Calculated properties

1. Sc5Co4Pd (space group P4/mmm): GGA-PBEsol second-order elastic constant C33 192.9 GPa, second-order elastic constant C44 55.77 GPa, Hill-averaged Poisson ratio 0.320, longitudinal wave speed cL in a polycrystal 5.677 km s⁻¹, polycrystalline transverse sound velocity 2.922 km s⁻¹, Debye temperature (elastic) 394.4 K